[r2SCAN on r2SCAN+rVV10 geometries] clean Rh(111), surface Rh atom (bonded to 9 Rh, and to O of the adsorbate; 0.1 Å above the adsorbate-free surface's top heavy atom; one of 2 alike) beside the adsorbed product of the step OMe* → H2C=O* + H* (earlier: OMe is adsorbed alone), θ = 1.01 nm⁻² (remark: the product may have lower forms): Bader charge of Rh (ground state) = 0.13 e, Bader charge of Rh (with the core hole, counting its charge) = 0.01 e
[r²SCAN] added Rh atom in a-Ga2O3, in the 0 charge state, mean over the most stable site of each cell (remark: a learned potential made the glass; charge or spin leaves the guest in some cells): Bader charge of Rh = 0.50 e, net spin moment = 1 μB
[r²SCAN] tungsten disilicide (I4/mmm), vacancy-assisted rhodium migration, occupying the Si lattice site, associated with a missing Si atom: Bader charge of Rh (in the lowest state) = -0.55 e, magnetic moment of Rh (in the lowest state) = 0 μB, relaxation volume (in the lowest state) = 0.7 Å³, shortest Rh-W distance (in the lowest state) = 2.51 Å, shortest Rh-Si distance (in the lowest state) = 2.53 Å